Simulation summary

1. dissociation of [VOF(OH)(H2O)3]⁺ into [VOF(OH)2], 2 H2O and H⁺ in aqueous solution: LC-ωPBE-D3(BJ)/SMD//B3LYP-D4 with no outer waters and a literature proton hydration energy (remark: the same calculation in ωB97M-V/SMD missed its lab check; the method's mean absolute error on like measurements is 4.1 log units) pKa (25 °C) -9.3
2. the reaction chd* → cyclo[CH2CHCHCHCHCH]* + H* on Ru(0001) precovered with 9.8 O per nm², 1.02 nm² cell, chd: 1,3-cyclohexadiene: RPBE//rev-vdW-DF2 (remark: any barrier to entering the layer is left out) ETS − E(gas-phase reactant) 1.14 eV
3. gaseous MnO(OH)2, name: dihydroxooxomanganese: ωB97M-V//ωB97X-D3(BJ) (remark: not checked against measurements; a ground state's spin is unsure; spin-contaminated) adiabatic ionization energy (AIE) 9.99 eV
4. HfZrO4 (space group P21), Ge_{Hf} defect, an ordered alloy: r2SCAN meta-GGA germanium Bader net charge at a total defect charge of +2 2.54 e, germanium Bader net charge at a total defect charge of 0 2.49 e, germanium Bader net charge at a total defect charge of -2 1.42 e